Calculated properties

crystal & space group & method & remark & highest zone-center phonon [cm⁻¹] \\
\hline
potassium bismuth fluoride KBiF4 & I41/amd, no. 141 & DFT (r2SCAN) & without LO-TO splitting & 413 \\